Computed values

- triclinic Zr₄Co₃RuSi₄ (space group No. 2): BEEF-vdW (remark: doubtful: it includes the strain energy of another functional's geometry) formation energy -0.8 eV/atom
- tetragonal BaCuSeF (space group No. 129): SevenNet-l3i5+D3(BJ) (machine-learned potential) formation energy -2.1 eV/atom
- K2MnI2Cl4 (space group I4/mmm): DFT (PBEsol) formation energy -1.3 eV/atom
- monoclinic Pd₃Pt₃AlIn (space group No. 12): optB86b-vdW formation energy -0.5 eV/atom